First-principles data

reaction InF(OH)(g) → InF(g) + OH(g); CCSD(T)//ωB97X-D3(BJ) (remark: not checked against measurements); BDE at 0 K: 1.46 eV
H-terminated AlN(0001) apart from the reaction site, reaction H2(g) + C2H5* → H* + C2H6(g) (exchange with a surface group; the molecule's H atom bonds to the surface group's C atom, and the rest of the molecule stays on the surface) at a surface Al atom, 75% H coverage of the top-layer atoms, H bonded to a neighbouring Al, lateral cell area 1.00 nm²; rev-vdW-DF2//r2SCAN+rVV10 (remark: not checked against measurements; the saddle covers only part of the step); transition-state energy relative to the adsorbed state: 1.01 eV; apparent activation energy (TS relative to the separated reactants): 0.70 eV; reverse activation barrier with an intermediate as starting state: 1.15 eV
one K atom on free-standing monolayer 1T-HfSe2 with one Se vacancy in the upper face, where it lands from below; r2SCAN+rVV10 (remark: this method missed its lab check); out-of-plane position relative to the sheet center plane: -3.81 angstrom
gas-phase dissociative ionization e⁻ + SiMe3(vinyl) → SiMe3⁺ + C2H3 + 2 e⁻; r2SCAN-D4//ωB97X-D3(BJ) (remark: not checked against measurements); thermochemical threshold at 0 K: 10.25 eV
amorphous Al2O3 with 7.2 F per nm², surface F atom (bonded to Al; 1.5 Å below the surface's top heavy atom); r2SCAN ΔSCF on r2SCAN+rVV10 geometries (remark: its lab check passed, but had no case like this; one small patch, and a learned potential made the glass; the surface is metastable, as it has a lower form); F 1s BE (vs. E_vac, one-point calibration to experiment): 691.86 eV
AlRu (Pm-3m), (6 -1 1) facet, unreconstructed, vicinal to Al-ended (100), third lowest-energy edge termination in PBEsol at midway chemical potentials, whose least coordinated atom is Al with 7 neighbours, with 1 fewer Al atom per period than the crystal and its terraces would have; RPBE on rescaled PBEsol geometries (remark: not checked against measurements); workfunction: 3.71 eV
CH3C(CH2)CH2 adsorbate on the Al/Ni-terminated NiAl(110) facet; rev-vdW-DF2; total net Bader charge summed over the adsorbate atoms: -0.71 e; adsorption-induced work function shift Δφ for a surface area of 0.94 nm² per adsorbate: -0.66 eV; highest harmonic vibrational frequency of the adsorbate: 3082 cm⁻¹
otherwise bare GaN(10-10), reaction NH2* → NH* + H* (decomposition of an adsorbed fragment; the group's H moves to a surface N atom that is three or more bonds from its site, and its N atom bonds to a surface Ga atom that is two bonds from its site) at two bonded surface atoms (Ga-NH2 and N-H), slab model with a 1.32 nm² lateral cell; r2SCAN+rVV10; TS distance between the H and N atoms that become bonded: 1.32 angstrom; TS distance between the N and Ga atoms that become bonded: 1.99 angstrom; TS bond length of the N–H bond that is cleaved: 1.40 angstrom; lower bound on the imaginary frequency of the transition state: 1592 cm⁻¹
electron-impact ion-pair formation from gas-phase RhBr(CO) producing RhBr⁻ and CO⁺; CCSD(T)//ωB97X-D3(BJ) (remark: not checked against measurements; spin-contaminated); thermochemical threshold at 0 K: 14.23 eV
hydrogen–tellurium neutral-atom pair in isolation, lowest-energy electronic solution found, vs. two non-interacting atoms; scalar-relativistic PBE0 (remark: not checked against measurements); interaction energy at a separation of 0.25 Å: 687.6 eV; interaction energy at a separation of 0.3 Å: 463.5 eV; interaction energy at a separation of 0.35 Å: 320.5 eV; interaction energy at a separation of 0.4 Å: 227.5 eV; interaction energy at a separation of 0.45 Å: 165.9 eV; interaction energy at a separation of 0.5 Å: 124.0 eV
decomposition of adsorbed cyclo[C(CH2CH3)(SiCl3)CHCHCHCH] to surface-bound ethylcyclopentadienyl and SiCl3 on the silicon-terminated (011) face of IrSi (lattice constants b < a < c); rev-vdW-DF2 (remark: this method missed its lab check; only an estimate, as no saddle converged); activation energy from the adsorbed reactant: 1.97 eV; transition-state energy relative to the gas-phase reactant: 0.11 eV
Ru(0001)-(2×2) with 0.25 ML of O in hcp sites, C atom (in C4H10Ga; bonded to 2 H, C and Ga; one of 2 alike) of reacted GaEt3 (split into C4H10Ga (on Ru) and C2H5 (on Ru)), 0.99 nm⁻² coverage; PBEsol ΔSCF on r2SCAN+rVV10 geometries (remark: not checked against measurements; other products may be lower); core-level C 1s binding-energy shift (relative to C bonded to 2 H, C and Ga in gaseous GaEt3, after adding the adsorbate-free surface's work function): -0.91 eV
gas-phase reaction Al(CH3)2Cp → Al(CH2)Cp + CH4; transition-state theory on r2SCAN-D4//PBE0-D3(BJ) with Lindemann falloff (remark: the same calculation in ωB97M-V missed its lab check on main-group rates); log10 of the first-order rate constant in s⁻¹ at 300 °C under 100 Pa of N2: -13.8
BaCuSn2 (Cmcm), crystal structure from r2SCAN, cell edges c, a, b in order of increasing length; DFT-PBEsol; ballistic-limit conductance per cross-sectional area, current crossing the (111) plane: 0.421 ×10¹⁵ S/m²
niobium–tantalum neutral-atom pair in isolation, lowest-energy state found, classical scattering from the repulsive branch, as a function of c.m. collision energy; scalar-relativistic CCSD(T) (remark: not checked against measurements); diffusion cross section at 100 eV: 4.66 Å²; diffusion cross section at 300 eV: 3.16 Å²; diffusion cross section at 1000 eV: 1.87 Å²; diffusion cross section at 3000 eV: 1.05 Å²
thermal ALD of Al3Ti on Al-terminated Al3Ti(110) using TiBr4, AlI3 and H2 in sequence, doses: 10 Pa for 2 s then 100 Pa for 10 s then 100 Pa for 10 s, with 5 s purges; a mean-field microkinetic model on rev-vdW-DF2 (worse than guessing on published processes) (remark: this model missed its lab check; etching; that may be false, as this functional puts deposition too far uphill; the amount may depend on the film's assumed reach); net Al gain per ALD cycle at a substrate temperature of 300 °C: -3.6 atoms/nm²; net Ti gain per ALD cycle at a substrate temperature of 300 °C: -1.2 atoms/nm²; net Al gain per ALD cycle at a substrate temperature of 400 °C: -11 atoms/nm²; net Ti gain per ALD cycle at a substrate temperature of 400 °C: -3.8 atoms/nm²
AlAs, point defect Cu_Al, defect charge -2, concentration 1e20 cm⁻³, carrier-phonon scattering not included; HSE06 (partly with r2SCAN force constants) + T-matrix and Boltzmann transport (remark: the same calculation in r2SCAN missed its lab check on dopants that give free carriers; the defect's scattering is probably a little low); lattice thermal conductivity at room temperature with defect scattering from force-constant changes only: 55.5 W m⁻¹ K⁻¹
epitaxial V strained to the in-plane lattice of Ti(0001), θ = 3 ML; r2SCAN+rVV10 (remark: the slab's magnetism may be an artefact); E_vac − E_F: 3.67 eV; shortest bond from the contact layer to a substrate Ti atom: 2.59 angstrom; absolute Hirshfeld spin moment per atom of the top layer: 2.31 μB; ε_d − E_F (top layer): 0.75 eV
amorphous SiO2 with 4.1 OH/nm², HfCl4 adsorbed on a full inhibitor layer of trimethoxy(phenyl)silane (bound by SiPh(OMe)3 + H* → SiC8H11O2* + CH4O; 2.1 per nm²), less one molecule per cell,, 1.45 nm² of surface per supercell; r2SCAN+rVV10 (remark: not checked against measurements; one patch of a glass that a learned potential made; the reference layer relaxed to a lower form; the slab has a lower form); non-dissociative adsorption energy (negative if bound): -1.35 eV
the reaction SiCl2N(CH3)2* → N(CH3)2* + SiCl2* on Co/Si-terminated CoSi(100); rev-vdW-DF2; d(N–Si) at the transition state for the bond being cleaved: 2.83 angstrom; ν‡ (magnitude of the imaginary frequency, fixed slab): 228 cm⁻¹; net Bader charge of the adsorbate at the transition state: -0.56 e; zero-point energy correction to the forward activation energy: -0.05 eV
Ge, point defect F_i, at the measured lattice, charge +1, C2 symmetry, atom: the defect's F, with 2 Ge as neighbours; DFT-r2SCAN; Ge–F–Ge valence angle: 149 °
CsCl-type IrAl(110) with 7.9 H atoms per nm², deposited at random and annealed, mean of 2 samples, 101 Å² surface cell; DFT-r2SCAN; average Ir–H bond length between deposited atoms and the substrate: 1.62 angstrom
substitutional palladium on an tungsten site in a-WN, averaged over sites; PBEsol on r2SCAN geometries (remark: not checked against measurements; a learned potential made the glass; some hops differ from the host atom's; sites were chosen for an easy hop of the host's atom); E_bind to an adjacent W vacancy (> 0 for attraction): -0.04 eV
benzotriazole adsorbed on a free monolayer of MoS2, undissociated, 0.72 molecules/nm²; RPBE-D3//r2SCAN+rVV10 (remark: not checked against measurements); electronic adsorption energy ΔE_ads, exothermic negative: -0.65 eV
freestanding (010)-oriented Hf0.5Zr0.5O2 thin film 2 cation layers thick, cut from the ferroelectric orthorhombic Pca2_1 phase, both faces modified, each with 2 × (2 F replacing one O) per 27 Å² cell, Hf and Zr occupying alternate planes, polar along c; PBEsol on r2SCAN+rVV10 geometries (remark: not checked against measurements); total energy of the corresponding bulk phase relative to the bulk m-phase (P21/c): 55.2 meV per cation
amorphous InGaZnO_x (In/Ga/Zn molar ratio 1/1/2), Ga atom (bonded to 4 O; 3.96 Å from the defect) at interstitial H (charge -1; as H on metal; nearest metals Ga at 1.6 Å, Ga at 2.4 Å, In at 2.4 Å, Zn at 2.5 Å and Zn at 3.2 Å); HSE06 on r2SCAN geometries (remark: such values missed their lab check; a learned potential made the glass; usually not the lowest form at this charge); gallium-71 quadrupolar coupling C_Q: -25.6 MHz
interstitial O in amorphous In-Ga oxide (In:Ga = 1:1), charge -1, with O bonded to Ga at 1.91 Å, Ga at 1.92 Å, In at 2.46 Å; DFT-r2SCAN (remark: a learned potential made the glass); net Bader charge of that oxygen atom: -1.00 e
Mg-Ta co-doped wurtzite AlN with 16.7% Mg and 8.33% Ta on the cation sites, stress-free, Al36Mg8Ta4N48 SQS supercell, one configuration; r2SCAN+rVV10; average Born effective charge of Al perpendicular to the c axis: 2.59 e; mean Z*_zz of Al (z ∥ c): 2.72 e; average Born effective charge of Mg perpendicular to the c axis: 1.82 e; mean Z*_zz of Mg (z ∥ c): 2.03 e; average Born effective charge of Ta perpendicular to the c axis: 3.66 e; mean Z*_zz of Ta (z ∥ c): 4.24 e
atomic O adlayer on Si-terminated Mo3Si(110), slab area 1.35 × 10⁻¹⁴ cm² per cell; optB88-vdW//rev-vdW-DF2 (remark: not checked against measurements); adlayer formation energy per adsorbate at 0.7/nm², with gas-phase O2 as the reference state: -3.15 eV
bare Cu(111) slab, C atom (in C5MoO5; bonded to O and Mo; one of 3 alike) of the adsorbed product of the step Mo(CO)6 → Mo(CO)5* + CO*, 1.14 nm⁻² coverage; RPBE ΔSCF on r2SCAN+rVV10 geometries (remark: not checked against measurements; the product may have lower forms); chemical shift ΔE_b of the C 1s photoelectron line after adding the work function of the surface without adsorbates, taking C attached to O and Mo in gas-phase Mo hexacarbonyl as zero: -2.58 eV
gaseous TeMe(NHMe), name: methyl(methylamido)tellurium; PBE0-D3(BJ)//ωB97X-D3(BJ) (remark: not checked against measurements; the ion is at best metastable); EA (adiabatic): 0.10 eV; vertical photodetachment energy of the anion: 1.24 eV
organosilicate glass (SiCOH) with CH2 as a quarter of its bridges (modelled as Si32C16O48H32), one Xe atom, at one cell's lowest site, centred 2.97 Å from the nearest atom of the undisturbed glass, closest contact Xe to H 3.07 Å; r2SCAN on r2SCAN+rVV10 geometries (remark: not checked against measurements; the glass is a bond-switching model); gas insertion energy E_ins (w.r.t. the free gas, negative for binding): -0.06 eV